Calculated properties

According to r²SCAN+D3(BJ), HfTaSe₂Te₂ (space group C2/m) has an average interlayer spacing of 6.554 Å.

At the HSE06+D3 level, Hf₄S₅SeTe₂ (space group Pm) shows an average interlayer spacing of 6.427 Å.

According to r²SCAN+rVV10, Sn₃Se₃S (space group P2₁/m) has an average interlayer spacing of 8.747 Å.

At the r²SCAN+rVV10 level, Zr₂TiMoSe₈ (space group C2/m) shows an average interlayer spacing of 6.140 Å.

At the rVV10 level, Sb₄S₂SeTe₃ (space group Cm) shows an average interlayer spacing of 9.765 Å.

According to HSE06+D3, Sb6Se2Te7 (space group Cm) has an average interlayer spacing of 10.16 Å.

At the r²SCAN+rVV10 level, CrAlSe₃ (space group P2₁/m) shows an average interlayer spacing of 10.08 Å.

According to r²SCAN+D3(BJ), Hf₄ZrSe₁₀ (space group C2/m) has an average interlayer spacing of 6.194 Å.